1. Ru(dmbd)(CO)3* → Ru(CO)3* + dmbd* on Ru(10-15) + 5.9 NH/nm², 1.69 nm² cell, dmbd: 2,3-dimethylbutadiene: rev-vdW-DF2 (remark: this method missed its lab check on clean surfaces' barriers; the layer rearranges into a higher form than its reference, and a lower one may exist; an adsorbed state may be short-lived; the search may have missed a lower arrangement of the layer) forward barrier Ea,fwd, referenced to the adsorbed reactant 0.78 eV
2. InP, O-H pair (O_P–H_i), charge +1, spin 1/2, about C3v symmetry, nucleus: P with 4 In at 2.55 to 2.59 Å, 4.11 Å from the atom with the most spin, mean of 6 alike: HSE06 (remark: this charge is never the stable one; the isotropic part lacks core polarization) isotropic hfcc a(³¹P) 2.90 MHz, ³¹P anisotropic hyperfine coupling constant b (A∥ = a + 2b) 2.90 MHz
3. COH adsorbed on Al-terminated Ni2Al3(10-11): r²SCAN+rVV10//rev-vdW-DF2 (remark: the same calculation in rev-vdW-DF2 missed its lab check) formation energy referenced to gas-phase CH4, H2O and H2 1.65 eV
4. corundum (Al2O3), Ca-Cu pair (Ca_Al–Cu_i), charge +2, spin 1, about C1 symmetry, nucleus: Cu with 6 O at 1.87 to 1.92 Å and 1 Al at 2.27 Å, part of the defect and with the most spin: r²SCAN on HSE06 geometries (remark: transition-metal guests' couplings missed their lab check; much of the isotropic part may be the PAW potential's error; the orbital term is left out, and may be large) isotropic hyperfine coupling constant a_iso for ⁶³Cu -248 MHz
5. amorphous In-Ga-Zn oxide (In:Ga:Zn = 2:1:3), O atom (neighbours Zn at 1.90 Å (which has 2 O), Zn at 1.96 Å (4 O), Zn at 2.03 Å (5 O), Zn at 2.08 Å (4 O); 2.83 Å from the defect) at an O vacancy (charge 0; the missing O was bonded to 1 In and 2 Zn; nearest metals Zn at 1.2 Å, In at 1.8 Å, Zn at 2.5 Å, Zn at 3.3 Å and Zn at 3.3 Å): r²SCAN with half a core hole (remark: such values missed their lab check; a learned potential made the glass) O K-edge XAS onset shift vs. the same atom in the defect-free structure -0.55 eV, O K-edge XAS spectral centroid relative to that of the same atom in the absence of the defect -0.09 eV
6. NiAl in Pm-3m, vacancy-mediated Y diffusion, initial configuration Y on Ni site plus V(Ni), ground-state pair has Y shifted to the Al site: RPBE on r²SCAN geometries (remark: not checked against measurements; may not be converged with the cell's size; the host rearranges differently round the pair and the lone vacancy) impurity–vacancy binding energy (positive if attractive) 0.48 eV
7. α-quartz SiO2 in P3_221, B at an interstitial site (B_i), total magnetization (μB): 1 for q = 0, 0 for q = -1, metastable minimum for q = 0: r²SCAN + one-dimensional multiphonon theory with HSE06 coupling (remark: one charge is never the lowest (negative U); one vibration describes it poorly; other routes probably dominate; such values missed their lab check badly, and real capture can be far faster) direct NMP hole capture cross section, 300 K, charge state -1 1.1e-20 cm²
8. beta-Si3N4 in P63/m, interstitial O next to interstitial O, net spin 1 μB at charge -1 and 0 μB at charge -2: DD-r²SCAN (remark: from an extrapolated curve; such barriers missed their lab check, and real ones can be far lower) classical barrier to hole trapping by the defect in charge state -2, from configuration-coordinate curves 0.58 eV
9. bare Au(111) surface, ordered monolayer of the alkyne C6H10 (R-C≡CH → RCC* + ½ H2, R = butyl), molecules packed at 5.49 per nm², 2 to a cell: rev-vdW-DF2 (remark: this kind of calculation missed its lab check; such tilts were far too large; without the herringbone reconstruction) average tail tilt angle from the surface normal 18.5 degrees
10. Si2N2O (amorphous, surface groups per nm²: 1.7 NH2, 3.4 OH, 3.4 NH), etch step (*O)SiF3 + H2O(g) → *OH + SiF3(OH)(g) (H2O breaking the last Si-O back bond; once the site has reacted with 2 HF; the site also has a dative bond to *NH2), Si with initial-state bonds to F at 1.64, 1.64 and 1.67 Å, to N at 1.74 Å and to O at 1.77 Å, 1.77 Å bond cleaving, in a 1.18 nm² cell: HSE06-D3(BJ)//r²SCAN+rVV10 (remark: not checked against measurements; its edge-sharing tetrahedra may be unusually reactive; one patch of a glass that a learned potential made; one site of one small amorphous model; other bonds change too; the reference surface relaxed to a lower form; the surface is metastable, as it has a lower form) ΔE (separated reactants → separated products) 0.15 eV, reaction energy ΔEr (free reactants to adsorbed products, desorption excluded) -0.58 eV, desorption energy E_des of the volatile product 0.72 eV
11. V_C near the interface of SiO2 on the polar faces of 4H-SiC, model 3, 3.2 Å into the 4H-SiC from interface 2, the C face, (000-1), of 4H-SiC against SiO2, at a site bonded to 4 Si, Fermi level at the VBM of 4H-SiC, against graphite: HSE06 (remark: one site in one model; not checked against measurements) defect formation energy in charge state +2 1.79 eV
12. AlN, Ti-Zr pair (Ti_Al–Zr_Al), charge 0, spin 1, about Cs symmetry, nucleus: Zr with 5 N at 2.03 to 2.70 Å, part of the defect, 2.81 Å from the atom with the most spin: DD-PBE0 on HSE06 geometries (remark: not checked against measurements; the ground state is unsure; the sign means little, as η is near 1) ⁹¹Zr quadrupole coupling constant CQ 32.6 MHz
13. single Mo adatom at an A step (with a square microfacet) of Zr(0001): transition-state theory on r²SCAN+rVV10 with PBEsol's prefactor (remark: this method missed its lab check on barriers; the slab's magnetism may be an artefact; the prefactor is assumed, and may be tenfold off; only a scale, as the barrier is under 3 kT) Γ_hop per path for step descent at 25 °C 6.5e+11 s⁻¹, Γ_hop per path for step descent at 100 °C 9.3e+11 s⁻¹, Γ_hop per path for step descent at 250 °C 1.4e+12 s⁻¹, Γ_hop per path for step descent at 400 °C 1.7e+12 s⁻¹
14. gaseous MeSO3H, name: methanesulfonic acid: binary-encounter-Bethe (BEB) theory on G0W0 levels//ωB97X-D3(BJ) (remark: this method missed its lab check) maximum of the total ionization cross section σ_ion(E) for electron collisions 10.4 Å²
15. 4H-SiC, Mg-P pair (Mg_Si–P_Si), 4H polytype, charge 0, spin 1/2, on the quasi-cubic site of Si and the quasi-cubic site of Si, about C1 symmetry, nucleus: C with 3 Si at 1.85 to 1.87 Å and 1 Mg at 2.19 Å, with the most spin: PBEsol on HSE06 geometries ¹³C Fermi contact term a 26.0 MHz, anisotropic ¹³C HFC A_aniso (A∥ = A_iso + 2A_aniso) 34.7 MHz, site spin magnetisation (Voronoi-cell integration) 0.373 electrons
16. a-InGaZnO (In:Ga:Zn = 4:2:3), O atom (bonded to 1 In, 1 Ga and 1 Zn; to 2 In and 1 Ga without the defect; 3.21 Å from the defect) at interstitial H (charge -1; as a hydroxyl; nearest metals Zn at 2.4 Å, In at 2.7 Å, In at 2.8 Å, In at 2.8 Å and Ga at 3.4 Å): r²SCAN (remark: such values missed their lab check; a learned potential made the glass; it may ionize in a larger cell; metals trap two of the electrons, and in HSE06 such forms are almost never as stable as charge +1; includes a lasting rearrangement of the glass; the sign means little, as η is near 1) nuclear quadrupole coupling constant C_Q of ¹⁷O 3.98 MHz, quadrupolar asymmetry 0.97
17. WN in Pm-3m, V_W–Br complex, Br coordinated by 3 W and 7 N, host N displaced from the lattice sites: r²SCAN q_Bader(Br) -0.48 e, QTAIM atomic basin volume of Br 18.4 Å^3
18. a-InGaZnO (In:Ga:Zn = 1:3:2), O atom (of a hydroxyl; neighbours Ga at 1.91 Å (which has 4 O), Zn at 2.02 Å (4 O), In at 2.53 Å (5 O); H at 0.975 Å; 0.98 Å from the defect) at interstitial H (charge +1; as a hydroxyl; nearest metals Ga at 2.4 Å, Zn at 2.5 Å, Ga at 2.9 Å, In at 3.0 Å and In at 3.0 Å), spectral broadening 1 eV, measured ZnO peak used as the energy calibration standard: r²SCAN with half a core hole (remark: such values missed their lab check; a learned potential made the glass) O K-edge XANES onset energy at σ = 0.25 Mb 534.34 eV, center of gravity of the O K-edge absorption from 528 to 548 eV 540.08 eV, E_peak of the O K-edge absorption (single peak) 539.2 eV
19. GaN(10-10) fully covered with Ga–NH2 and N–H groups (one adsorbate per top-layer Ga or N), band of the bend of NH bonded to three Ga (the lower in wavenumber of 2 such; one mode per cell) at the reacting site before the step N-H* + HfCl4 → N-HfCl3* + HCl, slab model with a cell area of 1.0 nm²: rev-vdW-DF2 (remark: not checked against measurements) absolute IR intensity A per cell (E-field perpendicular to the surface) 0.1 km/mol
20. bare Nb(110), ordered monolayer of the thiol C12H26S (R-SH → RS* + ½ H2, R = dodecyl), 3.72 molecules per nm², 2 per cell: optB88-vdW on rev-vdW-DF2 geometries (remark: this kind of calculation missed its lab check; such changes were mostly too negative; noisy by about 0.05 eV) change in work function after coating (Δφ) -1.87 eV
21. one F atom replacing one O atom in amorphous Ga-Zn oxide (Ga:Zn atomic ratio 1:5), site-averaged value: r²SCAN + transition-state theory (remark: a learned potential made the glass; not checked against measurements; a lower hop is often missed; one hop doesn't show how mobile it is) log₁₀(k/s⁻¹) for the lowest-barrier F hop to another site, q = +1, 100 °C -4.3, log₁₀(k/s⁻¹) for the lowest-barrier F hop to another site, q = +1, 250 °C 0.8, log₁₀(k/s⁻¹) for the lowest-barrier F hop to another site, q = +1, 400 °C 3.5
22. bare Ir(111) surface, ordered monolayer of the phosphonic acid C18H39O3P (R-PO(OH)2 → RPO3H* + ½ H2, R = octadecyl), molecules packed at 3.93 per nm², 1 to a cell: rev-vdW-DF2 (remark: this kind of calculation missed its lab check; such tilts were far too large) tail tilt angle θ from the surface normal 47 degrees
23. Si2CN4 in Aea2, La-for-C substitution (La_C): G₀W₀@r²SCAN + r²SCAN relaxation energies (remark: less sure for a partly filled d or f shell; the carriers may be the host's own; a charge may not be stable; the host's gap may be too narrow; not converged with the cell's size; not checked against measurements) (−/2−) double acceptor level above the valence band 5.66 eV
24. Ce-alloyed polar Pca2₁ HfO2 with Ce on 12.5% of cation sites, lattice-matched to the polar phase's (111) plane under +2% biaxial strain, own minimum-energy orientation, cation disorder from a single Hf28Ce4O64 SQS: r²SCAN (remark: not checked against measurements) shortest cell edge in the pseudocubic setting 5.130 Å, intermediate pseudocubic lattice constant 5.155 Å, maximum pseudocubic lattice parameter 5.337 Å